CdHg$_{3}$Te$_{4}$ (space group I$\bar{4}$2m) by PBEsol -> polycrystalline shear modulus in the Voigt-Reuss-Hill approximation 14.08 GPa, Hill-averaged Young's modulus 37.98 GPa, second-order elastic constant C$_{11}$ 52.57 GPa, second-order elastic constant C$_{12}$ 36.43 GPa, second-order elastic constant C$_{13}$ 36.46 GPa, second-order elastic constant C$_{33}$ 52.62 GPa
HfAg$_{3}$ (space group P4/nmm) by PET-MAD-S 1.6 (machine-learned potential) -> polycrystalline shear modulus in the Voigt-Reuss-Hill approximation 30.74 GPa, Hill-averaged Young's modulus 82.78 GPa, second-order elastic constant C$_{11}$ 131.0 GPa, second-order elastic constant C$_{12}$ 54.12 GPa, second-order elastic constant C$_{13}$ 84.38 GPa, second-order elastic constant C$_{33}$ 100.1 GPa
IrPtNi3Al5 (space group P4mm) by SevenNet-l3i5 (machine-learned potential) -> polycrystalline shear modulus in the Voigt-Reuss-Hill approximation 35.67 GPa, Hill-averaged Young's modulus 99.98 GPa, second-order elastic constant C$_{11}$ 194.7 GPa, second-order elastic constant C$_{12}$ 149.7 GPa, second-order elastic constant C$_{13}$ 160.2 GPa, second-order elastic constant C$_{33}$ 192.7 GPa
Rh$_{7}$Pt (space group Fmm2) by PET-OMat-S (machine-learned potential) -> polycrystalline shear modulus in the Voigt-Reuss-Hill approximation 79.31 GPa, Hill-averaged Young's modulus 215.4 GPa, Poisson's ratio (Voigt–Reuss–Hill average) 0.358, polycrystalline longitudinal sound velocity 5.195 km s⁻¹, transverse elastic wave velocity in the polycrystal 2.444 km s⁻¹, θ$_{D}$ from elastic constants 337.3 K
cubic antiperovskite Sr3SiO (space group Pm-3m) by PBEsol -> polycrystalline shear modulus in the Voigt-Reuss-Hill approximation 41.18 GPa, Hill-averaged Young's modulus 97.96 GPa, second-order elastic constant C$_{11}$ 111.6 GPa, second-order elastic constant C$_{12}$ 23.04 GPa, second-order elastic constant C$_{44}$ 39.24 GPa, Poisson's ratio (Voigt–Reuss–Hill average) 0.189
TiV$_{2}$CN$_{2}$ (space group I4/mmm) by PET-OMat-S (machine-learned potential) -> polycrystalline shear modulus in the Voigt-Reuss-Hill approximation 169.0 GPa, Hill-averaged Young's modulus 421.3 GPa, highest Gamma-point phonon wavenumber of the calculated cell 707.2 cm^-1, Poisson's ratio (Voigt–Reuss–Hill average) 0.247, polycrystalline longitudinal sound velocity 9.389 km s⁻¹, transverse elastic wave velocity in the polycrystal 5.445 km s⁻¹
La$_{2}$Pd$_{6}$In (space group P$\bar{3}$m1) by HSE06 -> polycrystalline shear modulus in the Voigt-Reuss-Hill approximation 32.22 GPa, Hill-averaged Young's modulus 87.16 GPa, second-order elastic constant C$_{11}$ 168.8 GPa, second-order elastic constant C$_{12}$ 72.24 GPa, second-order elastic constant C$_{13}$ 73.86 GPa, second-order elastic constant C$_{33}$ 120.5 GPa
Ga$_{2}$Al$_{4}$N$_{3}$As$_{3}$ (space group Cm) by PET-OMAD-S (machine-learned potential) (remark: doubtful: this method may have relaxed the cell to another structure than the given one) -> polycrystalline shear modulus in the Voigt-Reuss-Hill approximation 36.60 GPa, Hill-averaged Young's modulus 93.17 GPa
LiIn$_{2}$GaI$_{4}$ (space group P2/m) by PBEsol -> polycrystalline shear modulus in the Voigt-Reuss-Hill approximation 8.77 GPa, Hill-averaged Young's modulus 22.86 GPa, Poisson's ratio (Voigt–Reuss–Hill average) 0.303, polycrystalline longitudinal sound velocity 2.512 km s⁻¹, transverse elastic wave velocity in the polycrystal 1.336 km s⁻¹
Ta$_{3}$Pt$_{2}$ (space group I4/mmm) by EAM (force field) (remark: doubtful: it relaxed to a cell whose proportions differ from the given one's by over 8%) -> polycrystalline shear modulus in the Voigt-Reuss-Hill approximation 50.59 GPa, Hill-averaged Young's modulus 139.5 GPa, second-order elastic constant C$_{11}$ 226.2 GPa, second-order elastic constant C$_{12}$ 173.4 GPa, second-order elastic constant C$_{13}$ 175.4 GPa, second-order elastic constant C$_{33}$ 226.2 GPa
In$_{2}$SnTe (space group I$\bar{4}$2d) by SevenNet-l3i5 (machine-learned potential) -> polycrystalline shear modulus in the Voigt-Reuss-Hill approximation 5.82 GPa, Hill-averaged Young's modulus 16.44 GPa, second-order elastic constant C$_{11}$ 38.40 GPa, second-order elastic constant C$_{12}$ 28.73 GPa, second-order elastic constant C$_{13}$ 26.75 GPa, second-order elastic constant C$_{33}$ 36.25 GPa
Na2PdI6 (space group R-3) by PET-MAD-S 1.6+D3(BJ) (machine-learned potential) -> polycrystalline shear modulus in the Voigt-Reuss-Hill approximation 7.86 GPa, Hill-averaged Young's modulus 20.48 GPa, second-order elastic constant C$_{11}$ 31.08 GPa, second-order elastic constant C$_{12}$ 13.27 GPa, second-order elastic constant C$_{13}$ 11.82 GPa, second-order elastic constant C$_{33}$ 22.60 GPa
diniobium carbide (Nb$_{2}$C) (space group P$\bar{3}$m1) by SevenNet-l3i5 (machine-learned potential) -> polycrystalline shear modulus in the Voigt-Reuss-Hill approximation 77.13 GPa, Hill-averaged Young's modulus 205.6 GPa, second-order elastic constant C$_{11}$ 309.5 GPa, second-order elastic constant C$_{12}$ 116.0 GPa, second-order elastic constant C$_{13}$ 154.0 GPa, second-order elastic constant C$_{33}$ 401.2 GPa
CrCo3 (space group Pmmn) by MACE-MPA-0 (machine-learned potential) -> polycrystalline shear modulus in the Voigt-Reuss-Hill approximation 114.4 GPa, Hill-averaged Young's modulus 292.9 GPa, Poisson's ratio (Voigt–Reuss–Hill average) 0.280, polycrystalline longitudinal sound velocity 6.481 km s⁻¹, transverse elastic wave velocity in the polycrystal 3.583 km s⁻¹, θ$_{D}$ from elastic constants 540.0 K
HfMn2Zn3 (space group P4/mmm) by PET-OMat-S (machine-learned potential) (remark: not the ground state) -> polycrystalline shear modulus in the Voigt-Reuss-Hill approximation 28.23 GPa, Hill-averaged Young's modulus 77.10 GPa, second-order elastic constant C$_{11}$ 99.12 GPa, second-order elastic constant C$_{12}$ 97.94 GPa, second-order elastic constant C$_{13}$ 87.79 GPa, second-order elastic constant C$_{33}$ 114.7 GPa
ScAgNiGa (space group F$\bar{4}$3m) by PET-OMat-S (machine-learned potential) -> polycrystalline shear modulus in the Voigt-Reuss-Hill approximation 14.02 GPa, Hill-averaged Young's modulus 40.35 GPa, relative energy vs. the P63mc polymorph 44.36 meV per atom, Poisson's ratio (Voigt–Reuss–Hill average) 0.439, polycrystalline longitudinal sound velocity 4.192 km s⁻¹, transverse elastic wave velocity in the polycrystal 1.382 km s⁻¹
CdMg$_{4}$O$_{5}$ (space group I4/mmm) by SevenNet-0 (machine-learned potential) -> polycrystalline shear modulus in the Voigt-Reuss-Hill approximation 72.24 GPa, Hill-averaged Young's modulus 187.3 GPa, second-order elastic constant C$_{11}$ 269.9 GPa, second-order elastic constant C$_{12}$ 95.55 GPa, second-order elastic constant C$_{13}$ 106.0 GPa, second-order elastic constant C$_{33}$ 229.1 GPa
NbCr$_{8}$ (space group I4/mmm) by PET-OMat-S (machine-learned potential) -> polycrystalline shear modulus in the Voigt-Reuss-Hill approximation 98.87 GPa, Hill-averaged Young's modulus 255.8 GPa, second-order elastic constant C$_{11}$ 380.8 GPa, second-order elastic constant C$_{12}$ 116.3 GPa, second-order elastic constant C$_{13}$ 118.6 GPa, second-order elastic constant C$_{33}$ 388.4 GPa
BaLaFeSnO$_{6}$ (space group Pc), using the SrLaFeSnO$_{6}$ cell parameters by r²SCAN -> polycrystalline shear modulus in the Voigt-Reuss-Hill approximation 80.67 GPa, Hill-averaged Young's modulus 211.8 GPa, highest spin magnetic moment among all atomic sites 4.032 Bohr magnetons, Poisson's ratio (Voigt–Reuss–Hill average) 0.313, polycrystalline longitudinal sound velocity 6.457 km s⁻¹, transverse elastic wave velocity in the polycrystal 3.371 km s⁻¹
BiGa$_{2}$AlN$_{4}$ (space group Aem2) by MACE-MPA-0 (machine-learned potential) -> polycrystalline shear modulus in the Voigt-Reuss-Hill approximation 49.14 GPa, Hill-averaged Young's modulus 132.4 GPa, highest Gamma-point phonon wavenumber of the calculated cell 577.4 cm^-1, configurational energy (I$\bar{4}$ ordering taken as zero) 2.236 meV per atom, Poisson's ratio (Voigt–Reuss–Hill average) 0.347, polycrystalline longitudinal sound velocity 5.594 km s⁻¹
SrPt$_{2}$O$_{6}$ (space group P$\bar{3}$1m) by PET-OMat-S (machine-learned potential) -> polycrystalline shear modulus in the Voigt-Reuss-Hill approximation 34.11 GPa, Hill-averaged Young's modulus 90.79 GPa, second-order elastic constant C$_{11}$ 173.0 GPa, second-order elastic constant C$_{12}$ 100.4 GPa, second-order elastic constant C$_{13}$ 60.80 GPa, second-order elastic constant C$_{33}$ 88.99 GPa
Pd$_{4}$Ag$_{2}$Au$_{3}$ (space group Immm) by PET-MAD-S 1.6 (machine-learned potential) -> polycrystalline shear modulus in the Voigt-Reuss-Hill approximation 37.05 GPa, Hill-averaged Young's modulus 101.4 GPa, Poisson's ratio (Voigt–Reuss–Hill average) 0.368, polycrystalline longitudinal sound velocity 3.575 km s⁻¹, transverse elastic wave velocity in the polycrystal 1.633 km s⁻¹, θ$_{D}$ from elastic constants 215.8 K
Mg$_{3}$Nb$_{2}$Se$_{8}$ (space group C2/m) by SevenNet-l3i5 (machine-learned potential) -> polycrystalline shear modulus in the Voigt-Reuss-Hill approximation 14.94 GPa, Hill-averaged Young's modulus 40.02 GPa, Poisson's ratio (Voigt–Reuss–Hill average) 0.340, polycrystalline longitudinal sound velocity 3.764 km s⁻¹, transverse elastic wave velocity in the polycrystal 1.855 km s⁻¹, θ$_{D}$ from elastic constants 208.8 K
CuAl$_{3}$As$_{2}$Te$_{2}$ (space group P$\bar{4}$m2) by r²SCAN -> polycrystalline shear modulus in the Voigt-Reuss-Hill approximation 33.67 GPa, Hill-averaged Young's modulus 86.33 GPa, second-order elastic constant C$_{11}$ 121.0 GPa, second-order elastic constant C$_{12}$ 27.99 GPa, second-order elastic constant C$_{13}$ 50.10 GPa